r2SCAN predicts that LaSc$_3$Ni$_8$ (space group #156) has a volume per atom of 14.2 Å^3/atom.
r2SCAN+U predicts that RbNpO$_3$ (space group #221) has a volume per atom of 16.0 Å^3/atom.
r2SCAN predicts that BaCaMg$_2$Ag$_4$ (space group #166) has a volume per atom of 25.9 Å^3/atom.
r2SCAN predicts that YCo$_6$Ga$_6$ (space group #71) has a volume per atom of 13.8 Å^3/atom.
r2SCAN+rVV10 gives C$_{12}$H$_{20}$N$_6$O$_8$S$_2$Zn (space group #12) a volume per atom of 10.3 Å^3/atom.
r2SCAN+rVV10 predicts that KIBr (space group C2/m) has a volume per atom of 39.8 Å^3/atom.
r2SCAN gives Pt$_6$CuSn (space group #123) a volume per atom of 15.4 Å^3/atom.
r2SCAN+rVV10 predicts that SrAs$_2$S$_4$ (space group #1) has a volume per atom of 25.5 Å^3/atom.
r2SCAN gives Ca$_6$In$_2$ON (space group #225) a volume per atom of 23.4 Å^3/atom.
r2SCAN gives PbCu(HF$_2$)F$_4$ (space group #2) a volume per atom of 12.6 Å^3/atom.
r2SCAN predicts that FeRh$_4$ (space group #12) has a volume per atom of 13.5 Å^3/atom.
r2SCAN+U gives NiP$_3$O$_9$ (space group #2) a volume per atom of 12.3 Å^3/atom.